Simulation summary

TaAl3 (I4/mmm), D022 structure, in shear on (010) along [100], other stresses relaxed | PBEsol | Cauchy shear stress τ under 1.4% shear deformation: 1.97 GPa | Cauchy shear stress τ under 3.5% shear deformation: 4.90 GPa | Cauchy shear stress τ under 7% shear deformation: 9.58 GPa | Cauchy shear stress τ under 10.5% shear deformation: 13.8 GPa | Cauchy shear stress τ under 14% shear deformation: 17.5 GPa | Cauchy shear stress τ under 17.5% shear deformation: 20.5 GPa
SiC (P6_3mc), 4H, relaxed (pure) shear in the (11-20)[0001] system | PBEsol | Cauchy shear stress τ under 1.4% shear deformation: 2.20 GPa | Cauchy shear stress τ under 3.5% shear deformation: 5.48 GPa | Cauchy shear stress τ under 7% shear deformation: 10.9 GPa | Cauchy shear stress τ under 10.5% shear deformation: 16.1 GPa | Cauchy shear stress τ under 14% shear deformation: 21.0 GPa | Cauchy shear stress τ under 17.5% shear deformation: 25.6 GPa
Ta (Im-3m), in shear on (001) along [100], other stresses relaxed | r2SCAN | Cauchy shear stress τ under 1.4% shear deformation: 1.03 GPa | Cauchy shear stress τ under 3.5% shear deformation: 2.64 GPa | Cauchy shear stress τ under 7% shear deformation: 4.86 GPa | Cauchy shear stress τ under 10.5% shear deformation: 6.09 GPa | Cauchy shear stress τ under 14% shear deformation: 8.37 GPa | Cauchy shear stress τ under 17.5% shear deformation: 11.0 GPa
AlN (P63mc), ordered alloy with Sc on 1 of 8 Al sites, wurtzite structure, neutral Al7ScN8 cell of symmetry P3m1, in shear on (10-10) along [-12-10], other stresses relaxed | PBEsol | Cauchy shear stress τ under 19.6% shear deformation: 11.7 GPa | Cauchy shear stress τ under 21% shear deformation: 11.7 GPa | Cauchy shear stress τ under 22.8% shear deformation: 11.4 GPa | Cauchy shear stress τ under 24.5% shear deformation: 10.9 GPa
Au (Fm-3m), pure shear stress on the (110) plane in the [001] direction | r2SCAN | Cauchy shear stress τ under 1.4% shear deformation: 0.33 GPa | Cauchy shear stress τ under 3.5% shear deformation: 0.84 GPa | Cauchy shear stress τ under 7% shear deformation: 1.52 GPa
Rh (Fm-3m), under a constant hydrostatic tension of 2 GPa, in shear on (111) along [11-2], other stresses relaxed, stress and strain counted from the hydrostatic state | PBEsol | Cauchy shear stress τ under 1.4% shear deformation: 2.06 GPa | Cauchy shear stress τ under 3.5% shear deformation: 4.97 GPa | Cauchy shear stress τ under 7% shear deformation: 9.14 GPa | Cauchy shear stress τ under 10.5% shear deformation: 12.1 GPa | Cauchy shear stress τ under 12.2% shear deformation: 12.9 GPa | Cauchy shear stress τ under 14% shear deformation: 13.4 GPa
InP (F-43m), in shear on (110) along [1-10], other stresses relaxed | RPBE | Cauchy shear stress τ under 42% shear deformation: 5.32 GPa | Cauchy shear stress τ under 45.5% shear deformation: 5.31 GPa | Cauchy shear stress τ under 49% shear deformation: 5.24 GPa | Cauchy shear stress τ under 52.5% shear deformation: 4.96 GPa
Al2O3 (R-3c), corundum phase, relaxed shear deformation on the (0001) plane in the [1-100] direction | PBEsol | Cauchy shear stress τ under 18.8% shear deformation: 17.3 GPa | Cauchy shear stress τ under 21% shear deformation: 17.1 GPa | Cauchy shear stress τ under 24.5% shear deformation: 16.0 GPa
Ru (P63/mmc), in shear on (10-10) along [-12-10], other stresses relaxed | PBEsol (remark: past the first instability in r2SCAN) | Cauchy shear stress τ under 14% shear deformation: 23.4 GPa | Cauchy shear stress τ under 15.8% shear deformation: 24.4 GPa | Cauchy shear stress τ under 17.5% shear deformation: 24.6 GPa | Cauchy shear stress τ under 19.2% shear deformation: 24.1 GPa | Cauchy shear stress τ under 21% shear deformation: 22.5 GPa
ZrO2 (P4_2/nmc), tetragonal structure, in shear on (010) along [100], other stresses relaxed | PBEsol (remark: past the first instability in r2SCAN) | Cauchy shear stress τ under 22.8% shear deformation: 22.5 GPa | Cauchy shear stress τ under 24.5% shear deformation: 19.8 GPa
Ge (Fd-3m), pure shear stress on the (001) plane in the [110] direction | r2SCAN | Cauchy shear stress τ under 1.4% shear deformation: 0.93 GPa | Cauchy shear stress τ under 3.5% shear deformation: 2.31 GPa | Cauchy shear stress τ under 7% shear deformation: 4.48 GPa | Cauchy shear stress τ under 10.5% shear deformation: 6.40 GPa | Cauchy shear stress τ under 14% shear deformation: 8.09 GPa | Cauchy shear stress τ under 17.5% shear deformation: 9.55 GPa
Si (Fd-3m), in shear on (111) along [11-2], other stresses relaxed | PBEsol | Cauchy shear stress τ under 21% shear deformation: 6.36 GPa | Cauchy shear stress τ under 24.5% shear deformation: 6.58 GPa | Cauchy shear stress τ under 28% shear deformation: 6.68 GPa | Cauchy shear stress τ under 31.5% shear deformation: 6.50 GPa
ZnO (P6_3mc), wurtzite, (10-10)[0001] shear, all other stress components relaxed | r2SCAN | Cauchy shear stress τ under 21% shear deformation: 8.03 GPa | Cauchy shear stress τ under 24.5% shear deformation: 9.35 GPa | Cauchy shear stress τ under 28% shear deformation: 10.6 GPa
GaAs (F-43m), ordered alloy with B on 1 of 8 Ga sites, neutral Ga7BAs8 cell of symmetry F-43m, in shear on (111) along [11-2], other stresses relaxed | r2SCAN | Cauchy shear stress τ under 21% shear deformation: 5.89 GPa | Cauchy shear stress τ under 24.5% shear deformation: 6.26 GPa | Cauchy shear stress τ under 28% shear deformation: 6.48 GPa | Cauchy shear stress τ under 31.5% shear deformation: 6.52 GPa | Cauchy shear stress τ under 35% shear deformation: 6.47 GPa | Cauchy shear stress τ under 38.5% shear deformation: 6.43 GPa
Mo (Im-3m), in shear on (001) along [100], other stresses relaxed | RPBE | Cauchy shear stress τ under 21% shear deformation: 18.8 GPa | Cauchy shear stress τ under 22.8% shear deformation: 19.6 GPa | Cauchy shear stress τ under 24.5% shear deformation: 20.0 GPa | Cauchy shear stress τ under 26.2% shear deformation: 19.4 GPa | Cauchy shear stress τ under 28% shear deformation: 18.1 GPa
Al (Fm-3m), under a constant hydrostatic tension of 2 GPa, in shear on (111) along [11-2], other stresses relaxed, stress and strain counted from the hydrostatic state | PBEsol | Cauchy shear stress τ under 1.4% shear deformation: 0.36 GPa | Cauchy shear stress τ under 3.5% shear deformation: 0.88 GPa | Cauchy shear stress τ under 7% shear deformation: 1.71 GPa | Cauchy shear stress τ under 10.5% shear deformation: 2.29 GPa | Cauchy shear stress τ under 14% shear deformation: 2.68 GPa